First-principles data

Li2BeCl4 (Pnma) was studied in r2SCAN, where its average vibrational frequency of the lithium atoms equals 230 cm^-1, its average vibrational frequency of the beryllium atoms equals 496 cm^-1 and its average vibrational frequency of the chlorine atoms equals 171 cm^-1.
Within r2SCAN+rVV10, rock salt PbTe (Fm-3m, #225) is found to have an average vibrational frequency of the lead atoms of 54 cm^-1 and an average vibrational frequency of the tellurium atoms of 84 cm^-1.
Ba3Pb2Cl10 (R-3m) was studied in r2SCAN+rVV10, where its average vibrational frequency of the barium atoms equals 87 cm^-1, its average vibrational frequency of the lead atoms equals 51 cm^-1 and its average vibrational frequency of the chlorine atoms equals 143 cm^-1.
Within r2SCAN, CuAu-ordered Ga2AsP is found to have an average vibrational frequency of the gallium atoms of 179 cm^-1, an average vibrational frequency of the arsenic atoms of 194 cm^-1 and an average vibrational frequency of the phosphorus atoms of 311 cm^-1.
Within r2SCAN+U, MgNiTi2O6 (R3, #146) is found to have an average vibrational frequency of the magnesium atoms of 318 cm^-1, an average vibrational frequency of the nickel atoms of 215 cm^-1, an average vibrational frequency of the titanium atoms of 330 cm^-1 and an average vibrational frequency of the oxygen atoms of 454 cm^-1.
Within r2SCAN, SnGe2Si (I-42d, #122) is found to have an average vibrational frequency of the tin atoms of 134 cm^-1, an average vibrational frequency of the germanium atoms of 182 cm^-1 and an average vibrational frequency of the silicon atoms of 324 cm^-1.
NaLa2IrO6 (P21/c) was studied in r2SCAN, where its average vibrational frequency of the sodium atoms equals 260 cm^-1, its average vibrational frequency of the lanthanum atoms equals 122 cm^-1, its average vibrational frequency of the iridium atoms equals 191 cm^-1 and its average vibrational frequency of the oxygen atoms equals 396 cm^-1.
Within r2SCAN+rVV10, Sr2Bi2Te5 (P-3m1, #164) is found to have an average vibrational frequency of the strontium atoms of 111 cm^-1, an average vibrational frequency of the bismuth atoms of 67 cm^-1 and an average vibrational frequency of the tellurium atoms of 90 cm^-1.
Within r2SCAN+U, SrNiTeO6 (P312) is found to have an average vibrational frequency of the strontium atoms of 130 cm^-1, an average vibrational frequency of the nickel atoms of 367 cm^-1, an average vibrational frequency of the tellurium atoms of 252 cm^-1 and an average vibrational frequency of the oxygen atoms of 475 cm^-1.
Within r2SCAN, Ca2MnGaS5 (Cmc2_1, #36) is found to have a first moment of the normalized phonon density of states of 205 cm^-1, a Debye temperature from the first moment of the phonon density of states of 393 K, a largest phonon DOS gap of 9 cm^-1, a vibrational zero-point energy of 38.1 meV per atom and a mass-specific isochoric heat capacity at 298 K of 0.560 J g⁻¹ K⁻¹.
Within r2SCAN, K2Pb2Ge2O7 (P-3, #147) is found to have an average vibrational frequency of the potassium atoms of 120 cm^-1, an average vibrational frequency of the lead atoms of 90 cm^-1, an average vibrational frequency of the germanium atoms of 294 cm^-1 and an average vibrational frequency of the oxygen atoms of 414 cm^-1.
Within r2SCAN, La4N2S3 (C2/c) is found to have an average vibrational frequency of the lanthanum atoms of 123 cm^-1, an average vibrational frequency of the nitrogen atoms of 412 cm^-1 and an average vibrational frequency of the sulfur atoms of 191 cm^-1.
Within r2SCAN, NiCu3 (Cmmm, #65) is found to have an average vibrational frequency of the nickel atoms of 194 cm^-1 and an average vibrational frequency of the copper atoms of 183 cm^-1.
Cu2InAlSe4 (I-42m) was studied in r2SCAN, where its average vibrational frequency of the copper atoms equals 115 cm^-1, its average vibrational frequency of the indium atoms equals 121 cm^-1, its average vibrational frequency of the aluminum atoms equals 303 cm^-1 and its average vibrational frequency of the selenium atoms equals 158 cm^-1.
Within r2SCAN+rVV10, AgCd2GaSe4 (I-42m, #121) is found to have an average vibrational frequency of the silver atoms of 73 cm^-1, an average vibrational frequency of the cadmium atoms of 99 cm^-1, an average vibrational frequency of the gallium atoms of 176 cm^-1 and an average vibrational frequency of the selenium atoms of 152 cm^-1.
Within r2SCAN+U, Na2TiCl4 (Pbam, #55) is found to have an average vibrational frequency of the sodium atoms of 140 cm^-1, an average vibrational frequency of the titanium atoms of 189 cm^-1 and an average vibrational frequency of the chlorine atoms of 158 cm^-1.
Within r2SCAN+U, RbCr3O8 (C2/m, #12) is found to have an average vibrational frequency of the rubidium atoms of 72 cm^-1, an average vibrational frequency of the chromium atoms of 400 cm^-1 and an average vibrational frequency of the oxygen atoms of 447 cm^-1.
MnGaMoO6 (P42nm) was studied in r2SCAN+U, where its average vibrational frequency of the manganese atoms equals 334 cm^-1, its average vibrational frequency of the gallium atoms equals 225 cm^-1, its average vibrational frequency of the molybdenum atoms equals 251 cm^-1 and its average vibrational frequency of the oxygen atoms equals 474 cm^-1.
Tl3Sc3PaS8 (R-3m, #166) was studied in r2SCAN+rVV10, where its first moment of the normalized phonon density of states equals 172 cm^-1, its Debye temperature from the first moment of the phonon density of states equals 329 K, its largest phonon DOS gap equals 0 cm^-1, its vibrational zero-point energy equals 31.9 meV per atom and its mass-specific isochoric heat capacity at 298 K equals 0.282 J g⁻¹ K⁻¹.
Within r2SCAN, TiAl3-type VPt3 is found to have an average vibrational frequency of the vanadium atoms of 198 cm^-1 and an average vibrational frequency of the platinum atoms of 122 cm^-1.
Within r2SCAN, Mg2Sn3O8 (P6_3mc, #186) is found to have an average vibrational frequency of the magnesium atoms of 308 cm^-1, an average vibrational frequency of the tin atoms of 211 cm^-1 and an average vibrational frequency of the oxygen atoms of 460 cm^-1.
Cr3Sn2Se8 (C2/m, #12) was studied in r2SCAN, where its first moment of the normalized phonon density of states equals 151 cm^-1, its Debye temperature from the first moment of the phonon density of states equals 291 K, its largest phonon DOS gap equals 0 cm^-1, its vibrational zero-point energy equals 28.2 meV per atom and its mass-specific isochoric heat capacity at 298 K equals 0.300 J g⁻¹ K⁻¹.
Within r2SCAN+U, CaTaWO6 (P4_2nm, #102) is found to have an average vibrational frequency of the calcium atoms of 239 cm^-1, an average vibrational frequency of the tantalum atoms of 173 cm^-1, an average vibrational frequency of the tungsten atoms of 184 cm^-1 and an average vibrational frequency of the oxygen atoms of 447 cm^-1.
Within r2SCAN+rVV10, W3MoSe6S2 (P3m1) is found to have an average vibrational frequency of the tungsten atoms of 168 cm^-1, an average vibrational frequency of the molybdenum atoms of 238 cm^-1, an average vibrational frequency of the selenium atoms of 201 cm^-1 and an average vibrational frequency of the sulfur atoms of 324 cm^-1.